DFT results

At the vdW-DF-C09 level, a two-dimensional crystal of indium monosulfide (P6₃/mmc, No. 194) (1 layer) shows a cleavage energy Ecl of 0.39 J/m2.
According to PBE+D3(BJ), Ti2Sn2AsSe7 (P3m1) (far pair) has an E_int of the pair (< 0 for attraction) of -0.229 eV.
According to DFT-PBEsol, a (11-20)-oriented layered TiLiO₂ surface (5.8 Å film) has a mean nearest-neighbour distance of 1.928 Å, a geometric slab thickness excluding atomic radii of 4.298 Å and a minimum interatomic distance of 1.897 Å.
At the DFT-PBEsol level, Al₄AsP₃ (Cm, No. 8) shows a mean separation ⟨d⟩ between arsenic and its 4 closest neighbors of 2.432 Å and a mean separation ⟨d⟩ between phosphorus and its 4 closest neighbors of 2.378 Å.
According to DFT-PBEsol, IrWO₄ (Cmmm, No. 65) has a length of lattice vector a of 6.540 Å, a b-axis lattice constant of 6.687 Å, a lattice parameter c of 3.016 Å, a theoretical density of 11.08 g/cm3, a mean nearest-neighbour distance of 1.970 Å and a minimum interatomic distance of 1.929 Å.
According to PET-MAD-S 1.6 (machine-learned potential), an I atom occupying a Te lattice site (site 3 of 5) in Ge₂InSbTe₅ (P3m1, No. 156) (1 in 20) (remark: doubtful: it includes the strain energy of another functional's geometry) has a ΔE_sub of 0.04 eV.
At the revPBE level, GaZnPtSr (R3m, No. 160) shows a DOS within ~0.2 eV of EF of 0.446 states/eV per atom and a mean Fermi speed of 6.080 10⁵ m/s.
According to PBE+D2, a two-dimensional crystal of CuHFCl (R3m, No. 160) (2 layers) (remark: doubtful) has a work function Φ of 9.31 eV.
According to DFT-PBEsol, NiFeBeSi (F-43m, No. 216) has a frequency of the lowest Γ-point optical mode (negative values denote imaginary frequencies) of 274.9 cm⁻¹.
At the PBE+U level, a F atom occupying an O lattice site in titania (P3₁21, No. 152) (1 in 18) shows a total spin magnetic moment of the cell of 1 Bohr magnetons and a largest atomic spin magnetic moment of 0.369 Bohr magnetons.
Measurements on SiO2 (amorphous) find an ionisation energy of 9.4 eV. At the DFT (LDA) level, a (001)-oriented α-cristobalite silicon dioxide surface (P4₁2₁2, No. 92) (5.2 Å film) shows a valence band maximum below the vacuum level of 8.29 eV.
According to WC, a neutral vacancy (site 1 of 2) in R8 silicon (32-atom cell, from the pure elements) has an energy of formation of 2.56 eV.
According to DFT-r2SCAN, LiBGeO4 (I-4) has a calculated E_gap of 5.51 eV.
According to r2SCAN+rVV10, a two-dimensional crystal of CdMgCl₄ (C2/m, No. 12) (2 layers) has a calculated lowest direct bandgap of 4.762 eV.
According to DFT-PBE, a (110)-oriented TaZrSi₄ surface (F222, No. 22) (6.4 Å film) (remark: doubtful: it includes the strain energy of another functional's geometry) has a surface formation energy of 2.31 J/m2.
According to PET-OMat-S (machine-learned potential), a neutral Mo vacancy in MoTaS4 (P-6m2) (24-atom cell, from the pure elements) (remark: doubtful: it includes the strain energy of another functional's geometry) has an energy of formation of 6.45 eV.
At the DFT (LDA) level, Cd₄SeS₂Te (Pm, No. 6) shows an alloy formation enthalpy from the Pmm2 parent compounds Cd₄S₃Te and Cd₄Se₃Te of 0.159 meV per atom.
According to DFT (LDA), a (001)-oriented Ni₂CoFe₂Mn surface (P2/m, No. 10) (6.1 Å film) (remark: doubtful: it includes the strain energy of another functional's geometry) has a surface formation energy of 2.41 J/m2.
According to r2SCAN+D4, a (100)-oriented lanthanum copper oxysulfide surface (P4/nmm, No. 129) (8.0 Å film) (remark: doubtful: it includes the strain energy of another functional's geometry) has a surface formation energy of 0.98 J/m2.
According to PBE+D3, a Ga atom occupying a Si lattice site in HgSiN₂ (R3m, No. 160) (1 in 7) (remark: doubtful: it includes the strain energy of another functional's geometry) has a ΔE_sub of 0.41 eV.
According to DFT-PBEsol, SnHf₂GeO₈ (I-4m2, No. 119) has a calculated E_gap of 3.18 eV.
According to DFT-r2SCAN, a (110)-oriented Pd₂CoTi₃Ge₃ surface (Amm2, No. 38) (7.1 Å film) has a work function Φ of 4.20 eV.
According to r2SCAN+SOC, a P atom occupying a C lattice site (site 2 of 2) in NbTa₂C₃ (C2/m, No. 12) (1 in 15) (remark: doubtful: it includes the strain energy of another functional's geometry) has a ΔE_sub of 1.76 eV.
According to WC, V₂TiHfO₈ (P1, No. 1) (remark: doubtful) has a V/N of 10.3 Å^3/atom.
At the DFT-PBE level, a neutral K vacancy in K2NaCl3 (P-3m1) (24-atom cell, from the pure elements) shows an energy of formation of 5.10 eV.
According to DFT (LDA), the (100) surface of Na2CdSnTe4 (I-42m) (12.3 Å film) has an EA of 4.94 eV.
According to rev-vdW-DF2, 2H-niobium diselenide has an enthalpy of formation of -0.88 eV/atom.
According to DFT-HSE06, BiMn₂SbSe₄I₂ (Cm, No. 8) has a largest atomic spin magnetic moment of 4.478 Bohr magnetons.
According to DFT-PBEsol, Pb substituting for Ti (site 2 of 2) in HfTi3N4 (R-3m) (1 in 12) has a DOS within ~0.4 eV of EF of 0.419 states/eV per atom.
At the rev-vdW-DF2 level, PtSnS₄ (C2/m, No. 12) shows a calculated E_gap of 0.68 eV.
According to WC, In₂SbAs (P-4m2, No. 115) has a V/N of 31.9 Å^3/atom.
At the DFT-PBE level, Pd₄La₂AsP₃ (Amm2, No. 38) (remark: doubtful: it includes the strain energy of another functional's geometry) shows an enthalpy of formation of -0.96 eV/atom.